First-principles data

HSE06-D3//r²SCAN+rVV10 gives trifluoroacetylacetone (enol) adsorbed on α-cristobalite SiO2(101) with 2.4 OSiMe3 and 2.4 OH per nm² (coverage 0.61 per nm², reacted: C6H8O2F3 (with CH3 from the surface, on Si), 1 O-H bond opened and 1 O-H bond formed) (remark: not checked against measurements; one of several forms of this termination; other products may be lower) an energy change on reactive adsorption of the gas-phase molecule (negative if exothermic) of -1.50 eV.
HSE06-D3//r²SCAN+rVV10 predicts that acetylacetone (enol) adsorbed on Si(100)-(2×1), with one NH2 and one H on each dimer, and every NH2 on the same side of the row (coverage 0.85 per nm², reacted: 1 of its O on 1 Si, 1 of its C on 1 Si, inserted into a surface bond, and in the surface 1 Si-Si bond opened) (remark: not checked against measurements; other products may be lower) has an energy change on reactive adsorption of the gas-phase molecule (negative if exothermic) of -1.16 eV.
rev-vdW-DF2//r²SCAN+rVV10 gives HF on the bare surface of amorphous HfO2 (coverage 0.84 per nm², reacted: split into F (on Hf) and H (on O), 1 F-H bond opened) (remark: not checked against measurements; one small patch, and a learned potential made the glass; other products may be lower) an energy change on reactive adsorption of the gas-phase molecule (negative if exothermic) of -2.57 eV.